| Formula | Symmetry | System | Functional | Remark | Energy of formation for net charge +1 with the electron chemical potential at the VBM [eV] | Energy of formation for net charge 0 with the electron chemical potential at the VBM [eV] | Energy of formation for net charge -1 with the electron chemical potential at the VBM [eV] |
|---|---|---|---|---|---|---|---|
| Ti4Lu2O11 | C2/c, monoclinic | lutetium-on-titanium antisite, 8f site at (0.03, 0.48, 0.4), most favorable growth conditions for the defect | r²SCAN with HSE06 band edges | further charges may be stable | 2.63 | 2.59 | 3.57 |